Recoil-free γ-ray resonance absorption by iridium-193 in AuIrY₂ [P4/mmm] was studied in DFT-r2SCAN, where its δIS (Ir, rel. to Ir metal) equals 1.62 mm/s.